DFT results

Task: estimate the DFT-r2SCAN result for the (Sc(Hf)–Mg(Hf)) defect complex in o-HfO2 [Pca21] (remark: the host may rearrange around Mg_Hf–Sc_Hf(+1); the host may rearrange around Mg_Hf(+1)).
Answer: complex binding energy (energy cost of separating the pair) for Mg(Hf)^{1+} + Sc(Hf)^{0} ⇌ (Mg(Hf)-Sc(Hf))^{1+} 0.66 eV

Task: estimate the DFT-HSE06 result for the (Ga(i)–Be(Ga)) defect complex in β-Ga2O3 (remark: Be_Ga–Ga_i(+2) has rearranged away from the named sites).
Answer: complex binding energy (energy cost of separating the pair) for Be(Ga)^{1-} + Ga(i)^{3+} ⇌ (Be(Ga)-Ga(i))^{2+} 3.07 eV

Q: What does DFT-r2SCAN give for the (H(i)–Mg(Zr)) defect complex in monoclinic ZrO2 (remark: the host may rearrange around Mg_Zr–H_i(+1))?
A: The complex binding energy (energy cost of separating the pair) for Mg(Zr)^{0} + H(i)^{1+} ⇌ (Mg(Zr)-H(i))^{1+} is 0.42 eV.

Task: estimate the PBE0 result for the (N(O)–Al(Zn)) defect complex in B4 ZnO.
Answer: complex binding energy (energy cost of separating the pair) for Al(Zn)^{1+} + N(O)^{0} ⇌ (Al(Zn)-N(O))^{1+} -0.08 eV and complex binding energy (energy cost of separating the pair) for Al(Zn)^{1+} + N(O)^{1-} ⇌ (Al(Zn)-N(O))^{0} 0.70 eV